First-principles data

Crystal	System	Functional	Remark	⁶⁷Zn quadrupolar coupling constant C_Q [MHz]
amorphous InGaZnO4	Zn atom (bonded to 5 O; 3.81 Å from the defect) at an O vacancy (charge +2; the missing O was bonded to 1 Ga and 2 Zn; nearest metals Zn at 2.0 Å, Zn at 2.0 Å, Ga at 2.6 Å, Ga at 2.9 Å and In at 3.7 Å)	LAK on r²SCAN geometries	such values missed their lab check; a learned potential made the glass; includes a lasting rearrangement of the glass	-25.5
non-crystalline In–Ga–Zn oxide with [In]:[Ga]:[Zn] = 1:1:2	Zn atom (bonded to 4 O at 1.90 to 2.07 Å), defect-free, melt-quenched sample 6	r²SCAN with semicore states	such values missed their lab check; a learned potential made the glass	19.4